| Formula | Space group | Functional | Average volume per atom [Å3/atom] |
|---|---|---|---|
| CaHfAs2 | R-3m, #166 | MACE-MPA-0 (machine-learned potential) | 22.9 |